r2SCAN ΔSCF on r2SCAN+rVV10 geometries predicts that a surface As atom (bonded to 3 Ga and As; 0.2 Å below the adsorbate-free surface's top heavy atom) beside reacted SF6 (split into F3S (with no bond to the surface) and 3 × F (on Ga)) on bare GaAs(110) (coverage 0.74 per nm²) (remark: its lab check passed, but had no case like this; other products may be lower) has a binding energy offset of the arsenic 3d5/2 photoemission peak from the substrate's own peak of 0.27 eV, an initial-state component of the As 3d5/2 binding energy shift with respect to the substrate line of 0.25 eV and an As 3d5/2 XPS shift due to final-state effects, measured from the substrate's own peak of 0.02 eV.
PBEsol ΔSCF on r2SCAN+rVV10 geometries predicts that an As atom (bonded to 3 H, and to Ta of the surface) of intact adsorbed AsH3 on distorted form of the adsorbate-free c-TaN(100) surface (adsorbed at an areal density of 0.65/nm²) (remark: not checked against measurements; the thin slab distorts; the surface is metastable, as it has a lower form; the slab is probably too thin, so it may be 0.4 eV off; at best metastable, as a reacted form is lower) has a XPS chemical shift of As 3d5/2 vs. As bonded to 3 H in AsH3(g) (adsorbate-free surface work function added) of -1.89 eV.